Computed values

When gaseous Hg2I4 in the saturated vapor over solid HgI2 (layered, space group P42/nmc, Z = 2 per primitive cell) is calculated with rev-vdW-DF2 (remark: this method missed its lab check on differences between like compounds; melting and decomposition are ignored; the volume may be wrong, to judge by measurements; this functional's sublimation energies depend on the pseudopotentials), the vapor mole fraction yi at P_sat = 1 Torr is 2.3e-05.
When a Si vacancy near the SiO2/Si0.75Ge0.25(110) interface (Si0.75Ge0.25 strained to Si) (distance 6.5 Å into Si0.75Ge0.25 from interface 2, 2 Ge + 2 Si coordinated site, EF at VBM of Si0.75Ge0.25, elemental Si reference) is calculated with HSE06 hybrid DFT (remark: one site in one model; not checked against measurements), the defect formation energy in charge state +2 is 3.94 eV, the defect formation energy in charge state +1 is 3.57 eV, the defect formation energy in charge state 0 is 3.31 eV and the defect formation energy in charge state -1 is 3.91 eV.
We ran HSE06 ΔSCF on r²SCAN geometries on an In_{Ge}-Bi_{Ge} pair in germanium-I (at the measured lattice, charge 0, atom: Bi with 3 Ge at 2.67 Å and 1 In at 2.81 Å, part of the defect) (remark: such values missed their lab check, which had only other elements; one k-point can split like atoms by about 0.3 eV; the frozen core may make Bi's shifts too large) and found that its ΔEB(Bi 4f) relative to Bi_Ge (q = +1) is -0.52 eV.
When AlCl adsorbed on Al/Rh-terminated RhAl(110) precovered with 5.9 Al(CH3) per nm² (1.01 nm² cell) is calculated with optB88-vdW//rev-vdW-DF2 (remark: the same calculation in rev-vdW-DF2 missed its lab check on clean surfaces), the chemisorption or physisorption energy (negative if bound) is -2.16 eV and the shift in adsorption energy vs. the clean surface (positive if weaker) is 0.81 eV.
When the reaction CH3NH2* → CH2NH2* + H* on Al/Cu-terminated θ-CuAl2(101) is calculated with harmonic transition-state theory on RPBE//rev-vdW-DF2, the log10 of the forward rate constant in s⁻¹ at 200 °C is -5.9, the log10 of the forward rate constant in s⁻¹ at 300 °C is -2.8, the log10 of the forward rate constant in s⁻¹ at 400 °C is -0.6, the log10 of the reverse rate constant in s⁻¹ at 300 °C, per site at unit coverages is 1.9 and the log10 of the reactive sticking probability at 300 °C is -14.9.
We ran binary-encounter-Bethe (BEB) theory on G0W0 levels//ωB97X-D3(BJ) on gaseous ZnF2 (name: zinc difluoride) (remark: not checked against measurements) and found that its Maxwellian EII rate coefficient at kT_e = 2 eV is 2e-17 m³/s, its Maxwellian EII rate coefficient at kT_e = 3 eV is 3.1e-16 m³/s, its Maxwellian EII rate coefficient at kT_e = 5 eV is 3.2e-15 m³/s and its Maxwellian EII rate coefficient at kT_e = 10 eV is 2.3e-14 m³/s.
We ran HISS on Cu on Ga's site with added H near the interface of amorphous SiO2 on amorphous InGaZnO4 (2.8 Å into the amorphous InGaZnO4 from interface 1) (remark: one site in one model; a metastable level in HSE06; the glass itself may hold the carrier; not checked against measurements) and found that its +1/0 trap level above the valence band edge of amorphous InGaZnO4 is 0.93 eV.
We ran r²SCAN on HSE06 geometries on a N_{O}-F_{O} pair in α-alumina (charge +1, spin 1/2, about C1 symmetry, nucleus: O with 4 Al at 1.87 to 1.97 Å, 2.65 Å from the atom with the most spin) (remark: in a test radical the isotropic part was over 25% off the all-electron value) and found that its ¹⁷O A_iso is -5.65 MHz and its ¹⁷O dipolar hyperfine coupling T (A∥ = a_iso + 2T) is -4.18 MHz.
When I trapped at a vacancy of Si in NiSi (Pnma) (I next to 6 Ni and 3 Si, including the vacancy's formation, I taken from HI with release of H2, removed Si referred to the pure element) is calculated with r2SCAN meta-GGA (remark: not checked against measurements), the heat of solution without zero-point correction is 4.25 eV and the E_sol (with ZPE) is 4.27 eV.
When the gas-phase abstraction Ru(acac)3 + CH3 → Ru(CH3C(O)CHC(CH2)O)(acac)2 + CH4 (acac: acetylacetonate) is calculated with transition-state theory with Eckart tunneling on PW6B95-D3(BJ)//ωB97X-D3(BJ) (remark: not checked against measurements), the log₁₀ of the rate coefficient in cm³ molecule⁻¹ s⁻¹ at 100 °C in the high-pressure limit is -16.7, the log₁₀ of the rate coefficient in cm³ molecule⁻¹ s⁻¹ at 200 °C in the high-pressure limit is -16.2, the log₁₀ of the rate coefficient in cm³ molecule⁻¹ s⁻¹ at 300 °C in the high-pressure limit is -15.7 and the log₁₀ of the rate coefficient in cm³ molecule⁻¹ s⁻¹ at 400 °C in the high-pressure limit is -15.4.
When Mo(N(CH3)2)3 adsorbed on Mo(321) precovered with 13.2 O per nm² (1.67 nm² cell) is calculated with rev-vdW-DF2 (remark: this method missed its lab check on clean surfaces; the layer has a lower arrangement that the search missed), the E_f (vs. Mo(s), CH4(g), NH3(g), H2(g)) is 3.08 eV.
We ran r²SCAN on HSE06 geometries on an Al_{Si}-Al_{Si} pair in 4H-silicon carbide (4H polytype, charge 0, spin 1, on the quasi-cubic site of Si and the quasi-cubic site of Si, about Cs symmetry, nucleus: C with 3 Si at 1.85 to 1.86 Å and 1 Al at 2.00 Å, 3.15 Å from the atom with the most spin, mean of 2 alike) (remark: the ground state is unsure; probably depends on the cell's size; in a test radical the isotropic part was over 25% off the all-electron value) and found that its ¹³C isotropic hyperfine parameter a_iso is 9.75 MHz and its ¹³C anisotropic hyperfine parameter b (A∥ = a + 2b) is 5.11 MHz.
When the reaction Hf-O + HBr → Hf-Br + H-O of one molecule with one Hf-O bond in amorphous phase of HfSiO4 (single representative site, r(Hf–O) = 2.11 Å, 6 O on the attacked Hf, 1 Si + 2 Hf on the leaving O, angles to the bond 92°/135°) is calculated with r²SCAN+rVV10 (remark: barely checked against measurements; a learned potential made the glass; probably about 0.2 eV too low, to judge by coupled cluster on molecules; the search is unsure in glasses with a metal; the attacked bond doesn't fully break), the barrier height ΔE‡ relative to the infinitely separated molecule and glass is 1.51 eV.
When vacancy-mediated indium diffusion in tungsten carbide (P-6m2, No. 187) (replacing carbon, with a carbon-site vacancy as its partner) is calculated with PBEsol on r²SCAN geometries (remark: the same calculation in r2SCAN missed its lab check; an upper bound), the activation energy of diffusion at a fixed vacancy concentration is 2.65 eV.
When Sn on Hf's site next to Ti on Hf's site in monoclinic HfO2 (P21/c) (charge +1, spin 1/2, about C1 symmetry, nucleus: O with 1 Ti at 1.89 Å and 2 Hf at 2.16 to 2.21 Å, 2.58 Å from the atom with the most spin) is calculated with PBEsol on HSE06 geometries, the ¹⁷O A_iso is -9.34 MHz, the ¹⁷O dipolar hyperfine coupling T (A∥ = a_iso + 2T) is -17.9 MHz, the oxygen-17 quadrupole coupling constant (QCC) is -1.81 MHz and the Voronoi atomic spin population ρ is 0.117 electrons.
When the etch step (*Si)SiF3 + Br(g) → *Si• + SiBrF3(g) (Br• breaking the last Si-Si back bond; once the site has reacted with 2 F2) on dimer-reconstructed Si(100)-(2×1) surface with each dimer atom capped by one F (in-plane supercell area: 1.18 nm2) is calculated with transition-state theory on HSE06-D3(BJ)//r²SCAN+rVV10 (remark: this method missed its lab check on barriers; a barrierless path may exist; its electronic state is in doubt; semilocal DFT tends to lower or remove radicals' barriers), the common logarithm of the elementary-step rate constant in s⁻¹ at 25 °C, referenced to the adsorbed state is 2.8 and the common logarithm of the elementary-step rate constant in s⁻¹ at 250 °C, referenced to the adsorbed state is 6.8.
When the etch step *Y + *OH + HCl(g) + H2O(g) → *Y-Cl + H2O(g) + H2O(g) (HCl turning OH into H2O, with H2O as the proton's relay) on hydroxylated bixbyite Y2O3(111), with 3.1 bridging OH per nm² (in-plane supercell area: 1.94 nm2) is calculated with ωB97M-V//r²SCAN+rVV10 (remark: not checked against measurements; a barrierless path may exist; a lower path may exist; the barrier may be largely the molecule's release from another site), the activation energy Ea, referenced to the adsorbed state is 0.25 eV, the transition state energy with respect to the separated reactants is -0.72 eV, the Ea,rev (from the adsorbed products) is 1.99 eV and the effective activation energy Ea,eff (largest uphill climb from any state to a later one, desorption included) is 1.60 eV.
We ran r²SCAN+rVV10 on the reaction O-H* + O-SnI3* → (O)2SnI2* + HI (later ligand exchange; following O-H* + SnI4 → O-SnI3* + HI; the grafted Sn is bonded to one O of the surface) on OH-terminated amorphous SiO2 (4.1 OH nm⁻²) (computational cell spanning 1.45 nm^2) (remark: one patch of a glass that a learned potential made) and found that its outward dipole moment change Δμ per cell after the reaction step, relative to the surface before it, excluding any gas-phase product is 0.05 e Å.
We ran r²SCAN with half a core hole on an O atom (neighbours In at 2.05 Å (which has 4 O), In at 2.20 Å (6 O), In at 2.45 Å (6 O), In at 2.49 Å (6 O); 2.19 Å from the defect) at an O vacancy (charge +2; the missing O was bonded to 2 In and 2 Zn; nearest metals In at 2.2 Å, Zn at 2.2 Å, In at 2.3 Å, Zn at 2.8 Å and Zn at 3.4 Å) in In-Zn-O in the amorphous phase (In:Zn at. ratio 1:2) (1 eV line broadening, absolute energy scale set by the measured peak of ZnO) (remark: such values missed their lab check; a learned potential made the glass) and found that its leading-edge position of the O K-edge XAS at σ_abs = 0.25 Mb is 530.29 eV, its center of gravity of the O K-edge absorption from 528 to 548 eV is 537.81 eV, its oxygen K-edge absorption peak energy (1st of 2 peaks) is 533.0 eV and its position of the 2nd of 2 oxygen K-edge absorption peaks is 538.1 eV.
We ran DD-PBE0 on r²SCAN geometries on interstitial Mo in amorphous As2Se3 (charge state 0, averaged over the lowest-energy site in each cell) (remark: not checked against measurements; a learned potential made the glass; the guest binds to a flaw of the glass in some cells; the glass settled further in some cells) and found that its dissolution energy with respect to a free Mo atom is -5.81 eV.
We ran DFT (PBEsol) on the band of the bend of CH bonded to two C and Cu (mixed with the C-C stretch of CH bonded to two C and Cu; the 4th highest in wavenumber of 8 such; 2 modes per cell) at the reacting site after the step RuCp2 → Ru(C5H5)* + C5H5* on clean Cu(111) surface (slab model with a cell area of 0.9 nm²) (remark: such values missed their lab check in r2SCAN+rVV10; the product may have lower forms) and found that its intensity-weighted centroid of the harmonic frequencies is 963 cm^-1.
We ran PBE0-D3(BJ)/SMD//B3LYP-D4 on Ga–P oxidation by H2O2(aq) in GaP modeled as the Ga(OH)2(H2O)-PH2 cluster (stepwise oxidation mechanism, 3 additional explicit waters, etchant concentration 1 mol/L) (remark: this method missed its lab check; the change with temperature is unreliable; the metal has fewer neighbors than in many solids, so may react far more easily than its film; the metal may hold too few waters; ωB97M-V's barriers on metals are below measured ones) and found that its per-bond log10 TST rate (rate in s⁻¹) for 1 M etchant at T = 80 °C is -1.4.
We ran optB88-vdW//rev-vdW-DF2 on the reaction Ru(Me-amd)2(CO)2* + O* → Ru(Me-amd)(CO)2* + CH3NC(CH3)(O)NCH3* on Ru(0001) (Me-amd: N,N'-dimethylacetamidinate) (remark: this method puts whole depositions too far uphill; a ligand is bound by another atom than usual) and found that its ΔE_rxn (species adsorbed separately) is 0.70 eV.
When the band of the bend of OH bonded to two La (mixed with the bend of OH bonded to three La; the 3rd highest in wavenumber of 3 such; one mode per cell) at the reacting site before the step O-H* + HfCl4 → O-HfCl3* + HCl on hydroxyl-covered (0001) facet of hexagonal-phase La2O3 (10.0 OH/nm²) (slab model with a cell area of 1.2 nm²) is calculated with r²SCAN+rVV10 (remark: one of several forms of this termination), the assigned motion's contribution to the vibrational band is 60 %.